Computed values

Calculations on Hg4Zn3Se2Te5 (R3m, no. 160) (+0.8% equibiaxial strain in (11-20)) with PET-OMAD-S (machine-learned potential) yield a lowest zone-center optical phonon frequency (negative if imaginary) of 14.68 cm^-1.
With BEEF-vdW, we obtain for GeBiTe2Se (C2, no. 5) (+1% equibiaxial strain in (001)) a ΔE vs. the undeformed cell of 1.315 meV/atom and an average of the two in-plane principal stresses (tension taken as positive) of 0.592 GPa.
With MACE-MPA-0 (machine-learned potential), we obtain for VMo3Ru4 (P-6m2, no. 187) a single-crystal elastic constant C44 of 46.04 GPa, a Poisson's ratio (Hill) of 0.382, a vL (polycrystal) of 5.666 km/s, a shear sound speed (polycrystalline) of 2.476 km/s and a Debye temperature from elastic constants of 340.9 K.
Calculations on ordered In0.5Al0.5P0.5Sb0.5 (Pmm2, no. 25) with r2SCAN yield a volume of 27.1 Å³/atom.
Calculations on Ag2GeSe2Te (Imm2) with PBEsol yield a Debye temperature from elastic constants of 174.7 K.
With PBEsol+SOC, we obtain for Mo2Sn3Pb (Fmm2) (remark: doubtful: it includes the strain energy of another functional's geometry) a formation enthalpy of 0.07 eV atom⁻¹.
With HSEsol, we obtain for MgRuGa (Cmcm, no. 63) a computed band gap of 0.00 eV.
With optB86b-vdW+SOC, we obtain for VAuGa (P-62m, no. 189) (lattice fixed to that of VIrGa) a total magnetic moment per atom of 0.40 μB/atom.
With HSE06, we obtain for Li3Sc3Ag3Al2Ga (Imm2, no. 44) a formation enthalpy of -0.38 eV atom⁻¹.
With MACE-MPA-0 (machine-learned potential), we obtain for ordered Cd0.75Zn0.25Te (Pmm2, no. 25) an incompressibility of 36 GPa.
With PBEsol, we obtain for Na2PbSe2O8 (R-3m) an incompressibility of 46 GPa.
With HSE03+SOC, we obtain for Ta2WCN2 (Pm, no. 6) a density of electronic states g(E) within roughly 0.2 eV on either side of the Fermi level of 0.109 states/eV per atom.
With SevenNet-l3i5 (machine-learned potential), we obtain for Er2Ni2Sn (Immm, no. 71) (remark: not the ground state) a G_Hill of 24.30 GPa, a VRH-averaged elastic modulus E of 67.00 GPa, a Poisson's ratio (Hill) of 0.378, a vL (polycrystal) of 3.571 km/s, a shear sound speed (polycrystalline) of 1.580 km/s and a Debye temperature from elastic constants of 197.4 K.
Calculations on SrRhP (P63/mmc) with PBEsol yield a density of electronic states g(E) within roughly 0.2 eV on either side of the Fermi level of 0.835 states/eV per atom, a G_Hill of 32.12 GPa, a VRH-averaged elastic modulus E of 86.38 GPa, a single-crystal elastic constant C11 of 174.7 GPa, a single-crystal elastic constant C12 of 123.4 GPa and a single-crystal elastic constant C13 of 47.65 GPa.
Calculations on HfZrCB (P4/mmm, no. 123) with r2SCAN yield a mass per unit volume of 8.996 g/cm^3, a nearest-neighbor distance averaged over all atoms of 2.375 Å, a unit cell dimension a of 3.372 Å, a c-axis lattice parameter of 4.749 Å and a mean distance d_avg of the 6 nearest atoms from the B site of 2.381 Å.
With MACE-MPA-0 (machine-learned potential), we obtain for Sr2AuAs (R3m, no. 160) a G_Hill of 12.54 GPa, a VRH-averaged elastic modulus E of 33.49 GPa, a single-crystal elastic constant C11 of 52.39 GPa, a single-crystal elastic constant C12 of 29.90 GPa, a single-crystal elastic constant C13 of 21.69 GPa and a single-crystal elastic constant C33 of 53.44 GPa.
Calculations on LuMn2O6 (P-31m) with BEEF-vdW yield a formation enthalpy of -2.18 eV atom⁻¹.
Calculations on TaMoN2 (P321, no. 150) with PBEsol yield an incompressibility of 325 GPa.
Calculations on Sr4SbPBr2 (I-4m2) with PBEsol yield a lowest zone-center optical phonon frequency (negative if imaginary) of 36.35 cm^-1.
With r2SCAN+D3(BJ)-ATM, we obtain for ordered Ba0.25Ca0.25Sr0.5Au2 (C2/m, no. 12) (remark: doubtful: the cell and its end members may not have kept one structure) an energy of mixing ΔE_mix (reference states: BaSrAu4 and CaSrAu4, both in space group Immm) of 10.47 meV/atom.
With PET-OMat-S (machine-learned potential), we obtain for A15 Ta3Sn a highest Gamma-point phonon wavenumber of the calculated cell of 197.4 cm^-1.
Calculations on LaY2LuO6 (P3m1, no. 156) with vdW-DF2 yield a formation enthalpy of -3.85 eV atom⁻¹.
Calculations on MgSc2HfO6 (R3) with SevenNet-0 (machine-learned potential) yield a G_Hill of 72.16 GPa, a VRH-averaged elastic modulus E of 187.7 GPa, a single-crystal elastic constant C11 of 269.6 GPa, a single-crystal elastic constant C12 of 126.1 GPa, a single-crystal elastic constant C13 of 100.5 GPa and a single-crystal elastic constant C33 of 228.0 GPa.
With HSE06, we obtain for WRh (Pmma, no. 51) (+2.4% (010) biaxial strain, out-of-plane dimension fixed) a computed band gap of 0.00 eV. In experiments on unstrained WRh (phase not stated), the band gap is 0 eV (a metal, no gap).